Computed values

ScSbTe (space group P4/nmm)
functional: r2SCAN meta-GGA
bulk modulus: 68 GPa

Zn5OS4 (space group I-4)
functional: DD-RSH-CAM with spin-orbit coupling
computed band gap: 3.62 eV

Ir2SrP2 (space group P3_221)
functional: r2SCAN meta-GGA
formation energy: -1.04 eV/atom

Ga2Se5 (space group C2)
functional: HSE06 hybrid DFT
formation energy: -0.48 eV/atom

TiGeVO6 (space group P-421m)
functional: r2SCAN+U with the gap of HSE06, with independent particles
film's extinction coefficient k at 193 nm: 1.28
film's refractive index n at 193 nm: 2.14

SnTiB2Se6 (space group R-3)
functional: optB88-vdW
net magnetic moment: 0.00 μB/atom

Sc2N4S (space group Fd-3m)
functional: r2SCAN meta-GGA
shear modulus: 135 GPa
Young's modulus: 338 GPa

niobium oxydiiodide (NbOI2) (space group C2)
functional: r2SCAN+D4
net magnetic moment: 0.00 μB/atom